First-principles data

Task: estimate the MACE-MPA-0 (machine-learned potential) result for Ba2CdO6Os [Fm-3m, #225].
Answer: V/N 15.2 Å³ per atom

Q: What does BEEF-vdW give for CoCuIrRh [P3m1, #156] (two-up, two-down spin sequence)?
A: The average DOS within approximately ±0.4 eV of the Fermi level is 1.451 states/eV per atom and the largest local spin magnetic moment μ_spin is 1.691 Bohr magnetons.

Q: What does DFT (PBEsol) give for Al2InMgZn [I4mm, #107]?
A: The lowest zone-center optical phonon frequency (negative if imaginary) is 69.76 cm^-1.

Q: What does DFT (PBEsol) give for Au2HgSiS3Se [Cm] (remark: doubtful)?
A: The Hill-averaged shear modulus G_H is 7.56 GPa, the VRH-averaged elastic modulus E is 21.06 GPa, the ν_H is 0.392, the longitudinal wave velocity of the polycrystalline aggregate is 2.391 km s⁻¹ and the transverse acoustic velocity v_T in polycrystalline form is 1.006 km s⁻¹.

Task: estimate the DFT (PBEsol) result for Bi2Hf6Zn [P-62m, #189].
Answer: calculated VBM–CBM gap 0.00 eV

Task: estimate the DFT (PBEsol) result for HfMgNi4 [F-43m, #216].
Answer: calculated VBM–CBM gap 0.00 eV

Q: What does DFT (PBEsol) give for Cu2Ni3Sn2 [C2/m, #12]?
A: The V/N is 15.4 Å³ per atom.

Q: What does HSE06+D3 give for AlSCl [R3m] (+1.6% uniaxial strain along [11-20])?
A: The a-axis lattice constant is 3.627 Å, the c is 18.81 Å, the theoretical density is 2.174 g/cm^3, the mean NN distance is 2.150 Å, the shortest Al–neighbor distance in the first coordination shell is 2.077 Å and the d_max from Al to its first coordination shell is 2.310 Å.
Experimentally, unstrained AlSCl (orthorhombic) has a density of 1.87 g/cm³.